First-principles data

Compound & Space group & Case & Theory & Remark & Result & lab value \\
\hline
Ni$_{3}$HgAl$_{2}$ & #123 & - & PET-OMat-S (machine-learned potential) & - & elastic constant C44 70.06 GPa; Poisson's ratio (Hill average) 0.332; longitudinal speed of sound in a polycrystal 4.812 km/s; transverse speed of sound in a polycrystal 2.413 km/s; elastic Debye temperature 340.5 K & - \\
NbPd$_{3}$Zn$_{2}$ & #123 & - & PET-OMat-S (machine-learned potential) & - & elastic constant C44 86.04 GPa; Poisson's ratio (Hill average) 0.319; longitudinal speed of sound in a polycrystal 4.908 km/s; transverse speed of sound in a polycrystal 2.532 km/s; elastic Debye temperature 341.2 K & - \\
LiLaPd & P-62m & - & PET-OMat-S (machine-learned potential) & - & elastic constant C44 22.89 GPa; Poisson's ratio (Hill average) 0.325; longitudinal speed of sound in a polycrystal 3.450 km/s; transverse speed of sound in a polycrystal 1.758 km/s; elastic Debye temperature 207.2 K & - \\
Hf$_{3}$Zr$_{2}$SSe$_{9}$ & #156 & - & PET-OMat-S+D3(BJ) (machine-learned potential) & - & elastic constant C44 17.15 GPa; Poisson's ratio (Hill average) 0.215 & - \\
FePt$_{9}$Cu$_{2}$ & #123 & - & EAM (force field) & - & elastic constant C44 99.38 GPa; Poisson's ratio (Hill average) 0.369; longitudinal speed of sound in a polycrystal 4.371 km/s; transverse speed of sound in a polycrystal 1.989 km/s; elastic Debye temperature 277.5 K & - \\
Ti$_{4}$PbSn & #187 & - & SevenNet-0 (machine-learned potential) & - & elastic constant C44 12.19 GPa; Poisson's ratio (Hill average) 0.401; longitudinal speed of sound in a polycrystal 4.221 km/s; transverse speed of sound in a polycrystal 1.718 km/s; elastic Debye temperature 217.4 K & - \\
Sr$_{2}$Rh$_{4}$NiSb$_{3}$ & #115 & - & MACE-MPA-0 (machine-learned potential) & - & elastic constant C44 34.81 GPa; Poisson's ratio (Hill average) 0.354; longitudinal speed of sound in a polycrystal 3.969 km/s; transverse speed of sound in a polycrystal 1.887 km/s; elastic Debye temperature 228.7 K & - \\
In$_{4}$B$_{3}$As$_{7}$ & #160 & - & PET-OMAD-S (machine-learned potential) & - & elastic constant C44 25.46 GPa; Poisson's ratio (Hill average) 0.321; Vickers hardness (empirical estimate) 4.124 GPa; longitudinal speed of sound in a polycrystal 4.309 km/s; transverse speed of sound in a polycrystal 2.212 km/s; elastic Debye temperature 264.9 K & - \\
Rh$_{2}$Ni$_{3}$ & #139 & - & PET-OMat-S (machine-learned potential) & - & elastic constant C44 139.9 GPa; Poisson's ratio (Hill average) 0.308; longitudinal speed of sound in a polycrystal 5.670 km/s; transverse speed of sound in a polycrystal 2.987 km/s; elastic Debye temperature 431.8 K & - \\
CrMn8 & I4/mmm & - & PET-OMat-S (machine-learned potential) & - & elastic constant C44 132.2 GPa; Poisson's ratio (Hill average) 0.287; longitudinal speed of sound in a polycrystal 5.018 km/s; transverse speed of sound in a polycrystal 2.743 km/s; elastic Debye temperature 409.8 K & - \\
VCrIr$_{6}$ & #123 & - & DFT-PBEsol & - & elastic constant C44 289.0 GPa; Poisson's ratio (Hill average) 0.223; longitudinal speed of sound in a polycrystal 5.895 km/s; transverse speed of sound in a polycrystal 3.521 km/s; elastic Debye temperature 486.4 K & - \\
HfTa$_{2}$VC$_{3}$ & #160 & - & PET-OMat-S (machine-learned potential) & - & elastic constant C44 89.96 GPa; Poisson's ratio (Hill average) 0.276; longitudinal speed of sound in a polycrystal 5.681 km/s; transverse speed of sound in a polycrystal 3.158 km/s; elastic Debye temperature 454.3 K & - \\
As4SeS2 & R-3m & - & rVV10 & - & elastic constant C44 28.79 GPa; Poisson's ratio (Hill average) 0.262 & - \\
Ti$_{3}$VRh$_{4}$ & #139 & - & PET-OMat-S (machine-learned potential) & - & elastic constant C44 63.12 GPa; Poisson's ratio (Hill average) 0.362; longitudinal speed of sound in a polycrystal 5.533 km/s; transverse speed of sound in a polycrystal 2.572 km/s; elastic Debye temperature 352.1 K & - \\
MnZn & #123 & constrained to the MnAl lattice & hybrid DFT (HSE06) & - & elastic constant C44 78.55 GPa; largest spin moment on one atom 4.241 μB & unstrained Mn0.50Zn0.50 (alloy, β1, CsCl type, Pm-3m): ordered moment = 3.4 μB (for Mn, canted, total Mn moment, neutron diffraction) \\
Li2PdIn & F-43m & - & DFT-PBEsol & - & elastic constant C44 43.68 GPa; Poisson's ratio (Hill average) 0.352 & - \\
In8P7Sb & P-4m2 & - & PET-OMAD-S (machine-learned potential) & - & elastic constant C44 39.08 GPa; Poisson's ratio (Hill average) 0.295; Vickers hardness (empirical estimate) 4.389 GPa; longitudinal speed of sound in a polycrystal 4.499 km/s; transverse speed of sound in a polycrystal 2.425 km/s; elastic Debye temperature 270.7 K & - \\
In$_{6}$AlAs$_{6}$P & #160 & - & SevenNet-l3i5 (machine-learned potential) & - & elastic constant C44 20.40 GPa; Poisson's ratio (Hill average) 0.304; Vickers hardness (empirical estimate) 3.528 GPa; longitudinal speed of sound in a polycrystal 4.071 km/s; transverse speed of sound in a polycrystal 2.159 km/s; elastic Debye temperature 235.7 K & - \\
In$_{3}$AlN$_{2}$As$_{2}$ & #156 & - & DFT-PBEsol & doubtful: the cell is unstable against strain in DFT & elastic constant C44 22.19 GPa; Poisson's ratio (Hill average) 0.393; Vickers hardness (empirical estimate) 2.760 GPa & - \\
SrCaSn2O6 & P4/mmm & - & MACE-MPA-0 (machine-learned potential) & - & elastic constant C44 70.74 GPa; Poisson's ratio (Hill average) 0.262; longitudinal speed of sound in a polycrystal 6.758 km/s; transverse speed of sound in a polycrystal 3.840 km/s; elastic Debye temperature 531.6 K & - \\
Y$_{2}$S$_{2}$Te & #164 & - & PET-OMat-S (machine-learned potential) & - & elastic constant C44 33.77 GPa; Poisson's ratio (Hill average) 0.336; longitudinal speed of sound in a polycrystal 4.375 km/s; transverse speed of sound in a polycrystal 2.176 km/s; elastic Debye temperature 243.2 K & - \\
TlHgNO$_{3}$Cl$_{2}$ & #194 & - & SevenNet-l3i5 (machine-learned potential) & - & elastic constant C44 3.71 GPa; Poisson's ratio (Hill average) 0.399; longitudinal speed of sound in a polycrystal 1.740 km/s; transverse speed of sound in a polycrystal 0.715 km/s; elastic Debye temperature 85.63 K & - \\
L12 Ag$_{3}$In & - & - & DFT (r2SCAN) & - & elastic constant C44 40.93 GPa; Poisson's ratio (Hill average) 0.384; longitudinal speed of sound in a polycrystal 3.518 km/s; transverse speed of sound in a polycrystal 1.529 km/s; elastic Debye temperature 194.7 K & - \\
Co$_{4}$Ag$_{3}$ & #139 & - & PET-OMat-S (machine-learned potential) & - & elastic constant C44 58.35 GPa; Poisson's ratio (Hill average) 0.354; longitudinal speed of sound in a polycrystal 4.258 km/s; transverse speed of sound in a polycrystal 2.023 km/s; elastic Debye temperature 281.6 K & - \\